DFT results

Zn/Hf co-substituted AlN in the layered hexagonal phase, kept flat, with cation-site fractions of 16.7% and 16.7%, respectively, +3% biaxial strain relative to the wurtzite phase's (0001) plane, one Al₃₂Zn₈Hf₈N₄₈ SQS cell | r2SCAN+rVV10 | effective coordination number of N: 4.0 | mean bond length of N: 1.947 Å
amorphous Ga-Zn-O with Ga:Zn = 5:1, Ga atom (bonded to 4 O; 3.72 Å from the defect) at interstitial H (charge +1; as a hydroxyl; nearest metals Ga at 2.4 Å, Ga at 2.5 Å, Ga at 2.5 Å, Zn at 3.0 Å and Ga at 3.1 Å) | LAK on r2SCAN geometries (remark: such values missed their lab check; a learned potential made the glass) | quadrupole coupling C_Q of ⁷¹Ga: -11.8 MHz
splitting of cyclo[CH(O)CH₂CH₂CHCHCH₂CH₂CH] into cycloocta-1,5-diene and atomic oxygen on rhodium (100) (all species adsorbed), cod: 1,5-cyclooctadiene | harmonic transition-state theory on r2SCAN+rVV10//rev-vdW-DF2 (remark: the same calculation in rev-vdW-DF2 missed its lab check on barriers) | log10 of the forward rate constant in s⁻¹ (200 °C): 3.2 | log10 of the forward rate constant in s⁻¹ (300 °C): 5.1 | log10 of the forward rate constant in s⁻¹ (400 °C): 6.4 | log10 of the backward rate constant in s⁻¹ (300 °C, per site at unit coverages): 0.8
Ge(100)-(2×1) saturated with coadsorbed SH and H (one of each per dimer, SH in a same-side arrangement along the row), etch step (*Ge)2(*GeH)Ge(SH) + HCl(g) → (*Ge)2(*GeH)GeCl + H2S(g) (HCl replacing SH), the Ge atom with initial neighbours S 2.27 Å, Ge 2.45 Å, Ge 2.46 Å, Ge 2.51 Å, cleaving its 2.27 Å bond, 1.28 nm² slab cell | HSE06-D3(BJ)//r2SCAN+rVV10 (remark: its k-points omit Γ, so the gap may be too wide) | lowest unoccupied level of the slab (after the step, with any gaseous product gone, relative to vacuum): -3.95 eV
the reaction SiI2OCH(CH3)2* → SiIOCH(CH3)2* + I* on Si/Ti-terminated Ti5Si3(0001) | r2SCAN+rVV10//rev-vdW-DF2 (remark: the same calculation in rev-vdW-DF2 missed its lab check; run without spin, with rev-vdW-DF2's change with spin added; the program warned about an electronic state; the barrier may be far too high, as the path may not begin at the reactant's lowest pose) | activation barrier from the adsorbed reactant: 0.64 eV
polar Pca2_1 ZrO₂(001) slab between the (110) faces of two aluminum electrodes shorted together, 8 cation planes thick, fcc Al strained to fit the film, abrupt single-domain model, polarization counted from cubic fluorite, polarized from bottom to top, with one O moved from the film's outermost layer into the electrode at the top interface, one per 80 Å², neutral cell, planes counted from the interface that the polarization points away from | r2SCAN+rVV10 (remark: not checked against measurements; the electrode is strained by up to 6.5%; an electrode reconstructed) | mean cation Bader charge in cation plane 7: 2.65 e | mean cation Bader charge in cation plane 8: 2.05 e
the aqueous cleavage of the Hf-O bond of Hf(OH)F2-OHf(OH)3 (a cluster model of HfO2) by H3PO4, 3 further explicit waters, etchant at 1 mol/L, a path on which the metal first binds the new group | ωB97M-V/SMD//B3LYP-D4 (remark: this method missed its lab check; the metal has fewer neighbors than in many solids, so may react far more easily than its film; the metal may hold too few waters; ωB97M-V's barriers on metals are below measured ones; forms with a further bridge, which can be much lower, were left out) | gas-phase electronic part of the Gibbs energy barrier at 25 °C: 129.8 kJ/mol | continuum solvation part of the Gibbs energy barrier at 25 °C: -90.9 kJ/mol | zero-point part of the Gibbs energy barrier at 25 °C: 5.9 kJ/mol | thermal enthalpy part of the Gibbs energy barrier at 25 °C: -9.6 kJ/mol | entropic (-TΔS) part of the Gibbs energy barrier at 25 °C: 21.3 kJ/mol
3C-carborundum (F4̄3m, cubic), manganese substitutional on silicon, 3C polytype, charge +1, spin 1, about Td symmetry, nucleus: Si with 4 C at 1.88 to 1.91 Å, 3.1 Å from the atom with the most spin, mean of 12 alike | r2SCAN on HSE06 geometries (remark: may be spin-contaminated) | net spin on the atom (in its Voronoi cell): 0.011 electrons
clean gold (111) surface, ordered monolayer of the alcohol C8H18O (R-OH → RO* + ½ H2, R = octyl), 2-molecule cell, 5.49 molecules/nm² | rev-vdW-DF2 (remark: this kind of calculation missed its lab check; such changes were mostly too negative; without the herringbone reconstruction) | change in work function on coating: -0.75 eV
the reactant complex of the gas-phase protolysis InF3 + CH3CH(CH3)OH → In(CH3CH(CH3)O)F2 + HF, singlet | r2SCAN-D4//ωB97X-D3(BJ) (remark: not checked against measurements) | enthalpy at 298 K relative to the separated reactants: -123.5 kJ/mol
gaseous W(CO)3(thf), name: tricarbonyl(tetrahydrofuran)tungsten | ωB97M-V//ωB97X-D3(BJ) (remark: not checked against measurements) | adiabatic electron affinity: 0.76 eV
HfO2 (Pca21), F on O's site next to interstitial H, charge -2, at a 3-fold site of O, C1 symmetry, local vibrational mode: the 2nd highest of 3 | r2SCAN | isotope shift of the harmonic wavenumber (D in place of the defect's H): -368.4 cm-1 | harmonic H/D wavenumber ratio (D in place of the defect's H): 1.386
gaseous Cr(C2H4)(CO)4, name: tetracarbonyl(ethylene)chromium | ωB97M-V//ωB97X-D3(BJ) | change in the anion's energy on relaxing from the neutral's geometry: -0.30 eV
hydroxylated hexagonal La2O3(0001), with 10.0 OH per nm², C atom (in C6H17N2OZr; bonded to 3 H and N; one of 2 alike) of the adsorbed product of the step O-Zr(NEtMe)3* + H2O → O-Zr(NEtMe)2(OH)* + HNEtMe (earlier: Zr(NEtMe)4 binds at O-H and loses NEtMe as HNEtMe), coverage 0.83 per nm² | r2SCAN ΔSCF on r2SCAN+rVV10 geometries (remark: not checked against measurements; one of several forms of this termination; the surface is metastable, as it has a lower form; the product may have lower forms) | initial-state part of the C 1s shift (relative to C bonded to 3 H and N in gaseous Zr(NEtMe)4, a mean over 4 such atoms): -0.92 eV
N at the bcc W Σ5 (310)[001] symmetric tilt GB, areal solute density 1/0.79 nm⁻² | RPBE (remark: the same calculation in r2SCAN missed its lab check) | segregation energy from an interstitial site in bulk W (negative if bound) (most stable site): -2.27 eV
splitting of chemisorbed SiCl₂I₂ into adsorbed SiClI₂ and a chlorine adatom on Si-terminated Mo₅Si₃(110) | rev-vdW-DF2 (remark: this method missed its lab check; DFT didn't follow the whole path) | activation barrier from the adsorbed reactant: 0.02 eV | energy of the transition state relative to the gas-phase reactant: -0.76 eV